DFT results

Q: What does RPBE give for In3Se4S (Cm) (remark: on (001))?
A: The potential of zero charge (RPBE) is 1.19 V and the areal double-layer capacitance Cdl from DFT-RPBE is 12.0 μF/cm².

Task: estimate the DFT-r2SCAN result for BaNb2O6 (C2221).
Answer: ρ 5.61 g/cm³, formation energy with respect to competing phases 7 meV atom⁻¹ and cohesive energy (E_coh) 6.66 eV atom⁻¹
When BaNb2O6 (phase not stated) is measured, the density is 5.44 g/cm³.